| Formula | System | Functional | Remark | E − EV of amorphous InGaZnO4 for the vertical 0 → -1 transition [eV] | Lattice relaxation energy following the vertical 0 → -1 transition [eV] | E − EV of amorphous InGaZnO4 for the vertical -1 → 0 transition [eV] | Lattice relaxation energy following the vertical -1 → 0 transition [eV] | ΔQ = (Σ mi ΔR_i²)^½ between charge states 0 and -1 [amu^½ Å] |
|---|---|---|---|---|---|---|---|---|
| H interstitial near the amorphous SiO2/amorphous InGaZnO4 interface | d = 1.0 Å from interface 1 into a-InGaZnO4, bonding: 1 O (q = +1), 2 Ga (q = -1) | HSE06 | one site in one model; a metastable level; the glass itself may hold the carrier; this method missed its lab check; includes rebonding | 3.48 | 1.80 | 0.14 | 1.54 | 10.0 |